Calculated properties

Mo(110)/w-Al0.67Sc0.33N(0001)/Mo(110) capacitor in short circuit, 8 cation planes thick, ordered alloy with zigzag chains of the rarer cation, bcc Mo strained to fit the film, single domain, with Mg in place of all the outermost cations at its top interface, polarized toward the top interface, planes counted from the interface that the polarization points away from by r2SCAN+rVV10 (remark: not checked against measurements; an interface reacted) → out-of-plane polar cation-anion offset in cation plane 1 0.53 Å, out-of-plane polar cation-anion offset in cation plane 2 0.50 Å, out-of-plane polar cation-anion offset in cation plane 3 0.50 Å, out-of-plane polar cation-anion offset in cation plane 4 0.51 Å, out-of-plane polar cation-anion offset in cation plane 5 0.50 Å, out-of-plane polar cation-anion offset in cation plane 6 0.49 Å